DFT results

orthorhombic Pd14PtIn (space group #38) by DFT (r2SCAN) → number of electrons in occupied 5p states per In atom 2.0, occupied In 5p band center relative to the Fermi level -3.95 eV
orthorhombic LaCo5Zn7 (space group #44) by DFT (r2SCAN) → number of electrons in occupied 5d states per La atom 3.0, occupied La 5d band center relative to the Fermi level -2.67 eV, number of electrons in occupied 4f states per La atom 0.2, occupied La 4f band center relative to the Fermi level -1.75 eV, number of electrons in occupied 3d states per Co atom 7.9, occupied Co 3d band center relative to the Fermi level -2.36 eV
hexagonal TiTaAlC (space group #187) by DFT (r2SCAN) → number of electrons in occupied 3d states per Ti atom 2.8, occupied Ti 3d band center relative to the Fermi level -2.56 eV, number of electrons in occupied 5d states per Ta atom 3.9, occupied Ta 5d band center relative to the Fermi level -3.26 eV, number of electrons in occupied 3p states per Al atom 2.3, occupied Al 3p band center relative to the Fermi level -3.05 eV
tetragonal PdB2O4 (space group #122) by DFT (r2SCAN) → number of electrons in occupied 4d states per Pd atom 8.6, occupied Pd 4d band centre relative to the VBM -1.59 eV, number of electrons in occupied 2p states per B atom 1.1, occupied B 2p band centre relative to the VBM -7.23 eV, number of electrons in occupied 2p states per O atom 4.9, occupied O 2p band centre relative to the VBM -5.10 eV
monoclinic ScMoO4Cl (space group #12) by DFT (r2SCAN) → number of electrons in occupied 3d states per Sc atom 1.1, occupied Sc 3d band centre relative to the VBM -2.48 eV, number of electrons in occupied 4d states per Mo atom 3.4, occupied Mo 4d band centre relative to the VBM -4.02 eV, number of electrons in occupied 2p states per O atom 4.8, occupied O 2p band centre relative to the VBM -2.33 eV
monoclinic BaEr2Si3O10 (space group #11) by DFT (r2SCAN) → number of electrons in occupied 2p states per O atom 5.1, occupied O 2p band centre relative to the VBM -2.30 eV
orthorhombic GeB4O7 (space group #31) by DFT (r2SCAN) → number of electrons in occupied 4s states per Ge atom 1.8, occupied Ge 4s band centre relative to the VBM -4.46 eV, number of electrons in occupied 4p states per Ge atom 1.1, occupied Ge 4p band centre relative to the VBM -3.69 eV, number of electrons in occupied 2p states per B atom 1.1, occupied B 2p band centre relative to the VBM -7.04 eV
monoclinic C2H4AgN3S2 (space group #14) by r2SCAN+rVV10 → number of electrons in occupied 1s states per H atom 0.5, occupied H 1s band centre relative to the VBM -8.71 eV, number of electrons in occupied 3p states per S atom 4.4, occupied S 3p band centre relative to the VBM -2.88 eV
orthorhombic CaSnSb (space group #63) by r2SCAN+rVV10 → number of electrons in occupied 5p states per Sb atom 3.9, occupied Sb 5p band center relative to the Fermi level -2.67 eV
triclinic C13H13NO3 (space group #2) by r2SCAN+rVV10 → number of electrons in occupied 2p states per C atom 2.7, occupied C 2p band centre relative to the VBM -4.92 eV, number of electrons in occupied 1s states per H atom 0.7, occupied H 1s band centre relative to the VBM -5.39 eV, number of electrons in occupied 2p states per O atom 4.5, occupied O 2p band centre relative to the VBM -3.81 eV
monoclinic Zr2IrGe2 (space group #12) by DFT (r2SCAN) → number of electrons in occupied 4d states per Zr atom 3.0, occupied Zr 4d band center relative to the Fermi level -2.37 eV, number of electrons in occupied 5d states per Ir atom 8.0, occupied Ir 5d band center relative to the Fermi level -3.36 eV, number of electrons in occupied 4s states per Ge atom 1.3, occupied Ge 4s band center relative to the Fermi level -9.46 eV
orthorhombic TiCrP (space group #62) by DFT (r2SCAN) → number of electrons in occupied 3d states per Ti atom 3.0, occupied Ti 3d band center relative to the Fermi level -2.31 eV, number of electrons in occupied 3d states per Cr atom 5.2, occupied Cr 3d band center relative to the Fermi level -2.47 eV, number of electrons in occupied 3p states per P atom 3.8, occupied P 3p band center relative to the Fermi level -5.01 eV